Computed values

* 4H-silicon carbide, beryllium atom occupying a silicon lattice site adjacent to a gallium atom occupying a silicon lattice site, in its lowest form at each charge: DD-r2SCAN (remark: the pair may not be bound; not checked against measurements) relaxation volume (charge -2, Fermi level at the valence band top) 4.4 Å³, relaxation volume (charge -2, Fermi level at the conduction band bottom) 3.4 Å³, slope of the formation energy with tensile biaxial strain in the (001) plane (charge -2, Fermi level at the valence band top) -25 meV/%, slope of the formation energy with tensile strain under uniaxial stress along [100] (charge -2, Fermi level at the valence band top, minimum over orientations) -37 meV/%, slope of the formation energy with tensile strain under uniaxial stress along [100] (charge -2, Fermi level at the valence band top, maximum over orientations) 29 meV/%
* ferroelectric orthorhombic hafnia, scandium atom occupying a hafnium lattice site adjacent to a silicon atom occupying a hafnium lattice site, in its lowest form at each charge: r2SCAN (remark: not checked against measurements) relaxation volume (charge -2, Fermi level at the valence band top) 4.6 Å³, relaxation volume (charge -2, Fermi level at the conduction band bottom) 1.0 Å³
* HfZrO4 (space group Pc), Sr on Hf's site next to interstitial H, an ordered alloy, in its lowest form at each charge: DD-r2SCAN (remark: not checked against measurements) relaxation volume (charge -3, Fermi level at the valence band top) 17.3 Å³, relaxation volume (charge -3, Fermi level at the conduction band bottom) 10.9 Å³, slope of the formation energy with tensile biaxial strain in the (001) plane (charge -3, Fermi level at the valence band top) -214 meV/%, slope of the formation energy with tensile strain under uniaxial stress along [100] (charge -3, Fermi level at the valence band top) -10 meV/%
* α-aluminum oxide (space group R3̄c, no. 167), hafnium atom occupying an aluminum lattice site adjacent to a hydrogen interstitial defect, in its lowest form at each charge: DD-r2SCAN (remark: not checked against measurements) relaxation volume (charge -1, Fermi level at the valence band top) 15.1 Å³, relaxation volume (charge -1, Fermi level at the conduction band bottom) 7.0 Å³
* low quartz (silica), tin atom occupying a silicon lattice site adjacent to a fluorine interstitial defect, in its lowest form at each charge: r2SCAN (remark: not checked against measurements) relaxation volume (charge -1, Fermi level at the valence band top) 36.7 Å³, relaxation volume (charge -1, Fermi level at the conduction band bottom) 21.7 Å³, slope of the formation energy with tensile biaxial strain in the (001) plane (charge -1, Fermi level at the valence band top) -204 meV/%, slope of the formation energy with tensile strain under uniaxial stress along [100] (charge -1, Fermi level at the valence band top, minimum over orientations) -122 meV/%, slope of the formation energy with tensile strain under uniaxial stress along [100] (charge -1, Fermi level at the valence band top, maximum over orientations) -65 meV/%
* hexagonal gallium nitride, iron atom occupying a gallium lattice site adjacent to an oxygen atom occupying a nitrogen lattice site, in its lowest form at each charge: r2SCAN (remark: not checked against measurements) relaxation volume (charge +1, Fermi level at the valence band top) 1.6 Å³, relaxation volume (charge +1, Fermi level at the conduction band bottom) 7.3 Å³, slope of the formation energy with tensile biaxial strain in the (001) plane (charge +1, Fermi level at the valence band top) -72 meV/%, slope of the formation energy with tensile strain under uniaxial stress along [100] (charge +1, Fermi level at the valence band top, minimum over orientations) -28 meV/%, slope of the formation energy with tensile strain under uniaxial stress along [100] (charge +1, Fermi level at the valence band top, maximum over orientations) -17 meV/%
* monoclinic gallium(III) oxide, lithium atom occupying a gallium lattice site adjacent to a zirconium atom occupying a gallium lattice site, in its lowest form at each charge: r2SCAN (remark: not checked against measurements) relaxation volume (charge +1, Fermi level at the valence band top) 10.1 Å³, relaxation volume (charge +1, Fermi level at the conduction band bottom) 17.3 Å³
* Si2N2O (space group Cmc21), interstitial Hf, in the lowest form on its migration path: r2SCAN (remark: not checked against measurements) relaxation volume (charge +2, Fermi level at the valence band top) 1.9 Å³, relaxation volume (charge +2, Fermi level at the conduction band bottom) 23.2 Å³
* CuAu-type As₂GaIn, iridium atom occupying a gallium lattice site, an ordered alloy, in its lowest form at each charge: HSE06 (remark: not checked against measurements) relaxation volume (charge +2, Fermi level at the valence band top) 0.6 Å³, relaxation volume (charge +2, Fermi level at the conduction band bottom) 33.9 Å³, slope of the formation energy with tensile biaxial strain in the (001) plane (charge +2, Fermi level at the valence band top) -63 meV/%, slope of the formation energy with tensile strain under uniaxial stress along [100] of the tetragonal cell (charge +2, Fermi level at the valence band top) -31 meV/%
* wurtzite BeO (space group P63mc), interstitial Hf, in the lowest form on its migration path: HSE06 (remark: a rival form or path lies close; not checked against measurements) relaxation volume (charge +4, Fermi level at the valence band top) 26.7 Å³, relaxation volume (charge +4, Fermi level at the conduction band bottom) 58.7 Å³
* cubic diamond (carbon), substitutional boron adjacent to substitutional sulfur, in its lowest form at each charge: HSE06 relaxation volume (charge 0) 9.3 Å³, slope of the formation energy with tensile biaxial strain in the (001) plane (charge 0, minimum over orientations) -612 meV/%, slope of the formation energy with tensile biaxial strain in the (001) plane (charge 0, maximum over orientations) -418 meV/%, slope of the formation energy with tensile strain under uniaxial stress along [110] (charge 0, minimum over orientations) -392 meV/%, slope of the formation energy with tensile strain under uniaxial stress along [110] (charge 0, maximum over orientations) -196 meV/%
* Pd (space group Fm-3m), interstitial He, another low site, He next to 3 Pd, 1.42 Å from the nearest ideal Pd site: r2SCAN (remark: run without spin, though r2SCAN would give the crystal moments; rough, from a coarse k-mesh) relaxation volume 10.3 Å³
* tetragonal Al₃Ru₂ (space group I4/mmm, no. 139), B at a vacancy trap on the Al sublattice, the lowest of the inequivalent Al sites, B next to 4 Ru and 1 Al: r2SCAN (remark: rough, from a coarse k-mesh) relaxation volume -3.6 Å³
* wurtzite aluminum nitride, magnesium atom occupying an aluminum lattice site adjacent to a sulfur atom occupying a nitrogen lattice site, in its lowest form at each charge: HSE06 (remark: not checked against measurements) relaxation volume (charge +1, Fermi level at the valence band top) 16.3 Å³, relaxation volume (charge +1, Fermi level at the conduction band bottom) 23.3 Å³, slope of the formation energy with tensile biaxial strain in the (001) plane (charge +1, Fermi level at the valence band top) -291 meV/%, slope of the formation energy with tensile strain under uniaxial stress along [100] (charge +1, Fermi level at the valence band top, minimum over orientations) -116 meV/%, slope of the formation energy with tensile strain under uniaxial stress along [100] (charge +1, Fermi level at the valence band top, maximum over orientations) -97 meV/%
* orthorhombic rhodium silicide (RhSi) (space group Pnma, no. 62), I at a vacancy trap on the Rh sublattice, I next to 5 Rh and 5 Si, one Si atom moved from its own site to a site of Rh: r2SCAN (remark: rough, from a coarse k-mesh) relaxation volume 15.5 Å³
* cubic scandia (space group Ia3̄, no. 206), gallium interstitial defect, in the lowest form on its migration path: PBEsol (remark: not checked against measurements) relaxation volume (charge +3, Fermi level at the valence band top) 9.0 Å³, relaxation volume (charge +3, Fermi level at the conduction band bottom) 12.0 Å³
* cubic yttria (space group Ia3̄, no. 206), aluminum interstitial defect, in the lowest form on its migration path: PBEsol (remark: a rival form or path lies close; not checked against measurements) relaxation volume (charge +1, Fermi level at the valence band top) 9.3 Å³, relaxation volume (charge +1, Fermi level at the conduction band bottom) 13.4 Å³
* zincite (zinc oxide), silver atom occupying a zinc lattice site adjacent to a silicon atom occupying a zinc lattice site, in its lowest form at each charge: r2SCAN (remark: not checked against measurements) relaxation volume (charge +2, Fermi level at the valence band top) 7.6 Å³, relaxation volume (charge +2, Fermi level at the conduction band bottom) 10.9 Å³, slope of the formation energy with tensile biaxial strain in the (001) plane (charge +2, Fermi level at the valence band top) -150 meV/%, slope of the formation energy with tensile strain under uniaxial stress along [100] (charge +2, Fermi level at the valence band top, minimum over orientations) -57 meV/%, slope of the formation energy with tensile strain under uniaxial stress along [100] (charge +2, Fermi level at the valence band top, maximum over orientations) -18 meV/%
* α-quartz germania, nitrogen atom occupying an oxygen lattice site adjacent to a hydrogen interstitial defect, in its lowest form at each charge: r2SCAN (remark: not checked against measurements) relaxation volume (charge +1, Fermi level at the valence band top) 0.9 Å³, relaxation volume (charge +1, Fermi level at the conduction band bottom) 7.6 Å³
* cubic gallium phosphide, ruthenium atom occupying a gallium lattice site, in its lowest form at each charge: r2SCAN (remark: the spin is unsure; not checked against measurements) relaxation volume (charge -1, Fermi level at the valence band top) -3.6 Å³, relaxation volume (charge -1, Fermi level at the conduction band bottom) -0.5 Å³, slope of the formation energy with tensile biaxial strain in the (001) plane (charge -1, Fermi level at the valence band top) 22 meV/%, slope of the formation energy with tensile strain under uniaxial stress along [110] (charge -1, Fermi level at the valence band top, minimum over orientations) -11 meV/%, slope of the formation energy with tensile strain under uniaxial stress along [110] (charge -1, Fermi level at the valence band top, maximum over orientations) 33 meV/%
* orthorhombic molybdenum mononitride (MoN) (space group Pnma, no. 62), oxygen interstitial defect, most stable site, O takes a site of N and pushes that atom out, O next to 6 Mo and 4 N, host N displaced off the lattice sites: r2SCAN (remark: rough, from a coarse k-mesh) relaxation volume 11.3 Å³
* m-zirconium dioxide, fluorine atom occupying an oxygen lattice site adjacent to a strontium atom occupying a zirconium lattice site, in its lowest form at each charge: r2SCAN (remark: not checked against measurements) relaxation volume (charge -1, Fermi level at the valence band top) 13.6 Å³, relaxation volume (charge -1, Fermi level at the conduction band bottom) 13.4 Å³, slope of the formation energy with tensile biaxial strain in the (001) plane (charge -1, Fermi level at the valence band top) -224 meV/%, slope of the formation energy with tensile strain under uniaxial stress along [100] (charge -1, Fermi level at the valence band top) -112 meV/%
* β-silicon nitride, carbon atom occupying a silicon lattice site adjacent to a magnesium atom occupying a silicon lattice site, in its lowest form at each charge: r2SCAN (remark: not checked against measurements) relaxation volume (charge 0) 2.2 Å³, slope of the formation energy with tensile biaxial strain in the (001) plane (charge 0) -236 meV/%, slope of the formation energy with tensile strain under uniaxial stress along [100] (charge 0, minimum over orientations) -196 meV/%, slope of the formation energy with tensile strain under uniaxial stress along [100] (charge 0, maximum over orientations) 69 meV/%
* c-boron arsenide, vanadium atom occupying a boron lattice site, in its lowest form at each charge: r2SCAN (remark: not checked against measurements) relaxation volume (charge 0) 17.8 Å³, slope of the formation energy with tensile biaxial strain in the (001) plane (charge 0) -240 meV/%, slope of the formation energy with tensile strain under uniaxial stress along [110] (charge 0) -118 meV/%